DFT results

When the V-Fe-Rh compound VFe2Rh in F-43m is calculated with DFT (r2SCAN), the largest local moment is 3.13 μB, the saturation magnetic polarisation Js is 1.11 T, the abs(P(EF)) is 18 % and the energetic preference for ferromagnetism over the lowest-lying alternative ordering is 71 meV per magnetic atom.